compound, space group, theory, remark, hole mass (harmonic mean over directions) [m_e]
NaKTe, P4/nmm, GGA-PBEsol, doubtful, 0.668